Formula & Space group & Case & Theory & Remark & Result \\
\hline
Ru4IrCo & P3m1 & -2.4% uniaxial strain along [11-20], other dimensions held & BEEF-vdW & - & electronic density of states near the Fermi level (within about 0.2 eV) 0.962 states/eV per atom; degree of spin polarisation around E_F -2.01 %; maximum spin magnetic moment on a single atom 1.442 Bohr magnetons; strain-induced change in total energy 14.25 meV/atom; longitudinal stress in uniaxial tension (+) or compression (−) -14.14 GPa \\
HgCoC4N4Se4 & I-4 & +1.6% biaxial strain in the (001) plane, other dimensions held & hybrid DFT (HSE06) & - & mean NN distance 1.508 Å; shortest C–neighbor distance in the first coordination shell 1.158 Å; longest C–neighbour distance in the first coordination sphere 1.158 Å \\
germanium(IV) fluoride & C2/c & - & DD-r²SCANH & - & calculated electronic band gap 13.1 eV \\
Gd2AgZn & P4/mmm & +2% biaxial strain in the (001) plane & hybrid DFT (HSE06) & - & calculated electronic band gap 0.0 eV \\
In5Ga3Te8 & Pm & +1.5% biaxial strain in the (001) plane, other dimensions held & DFT (LDA) & doubtful & strain-induced change in total energy 3.922 meV/atom \\
Al2Ti2O7 & C2/c & +0.75% uniaxial strain along [001] & HSE06+BSE & - & binding energy E_bind of the lowest momentum-direct exciton 1.520 eV; excitation energy of the lowest-lying bright excitonic state 3.932 eV; refractive index at 589 nm including excitonic effects 2.026 \\
Si3GeC2 & Cmc21 & +1% uniaxial strain along [100], other dimensions held & hybrid DFT (HSE06) & - & CBM effective mass 0.29 m_0 \\
Hf2Ir5Mn & Amm2 & - & rSCAN & - & electronic density of states near the Fermi level (within about 0.2 eV) 0.609 states/eV per atom; degree of spin polarisation around E_F 9.32 %; maximum spin magnetic moment on a single atom 3.674 Bohr magnetons \\
Cd2WNbN4 & P-6m2 & at 5 GPa & DFT (r2SCAN) & - & V/N 11 Å³/atom \\
Cs2SeS2 & Cmc21 & -3% uniaxial strain along [001] & hybrid DFT (HSE06) & - & CBM effective mass 0.61 m_0 \\
IrCo6Ni5 & Cmmm & +4.5% uniaxial strain along [001] & PBEsol+DMFT & - & largest long-lived d-shell local moment in the paramagnetic state 1.200 Bohr magnetons; maximum equal-time d-shell moment 1.740 Bohr magnetons; quasiparticle mass enhancement 1/Z 2.901 \\
MgZnSeTe & Pmm2 & - & DFT (PBEsol) & - & harmonic mean of the directional hole effective masses 0.309 m_0; G_Hill 17.83 GPa; Young's modulus (Voigt–Reuss–Hill average) 47.65 GPa; Hill-averaged Poisson ratio 0.336; polycrystalline P-wave velocity 4.001 km s⁻¹ \\
Ti8Co7Ir & I4/mmm & at 12 GPa & DFT (r2SCAN) & - & volumetric strain -5.990 % \\
Sr4In2C & I41/amd & - & DFT (PBEsol) & - & calculated electronic band gap 0.0 eV \\
LaIrPdSb2 & P4/nmm & - & TASK & - & electronic density of states near the Fermi level (within about 0.2 eV) 0.357 states/eV per atom \\
MnNi4Ge6 & I-42m & - & DFT (r2SCAN) & - & polycrystalline shear wave velocity 2.262 km s⁻¹; Debye characteristic temperature from elastic data 307.4 K \\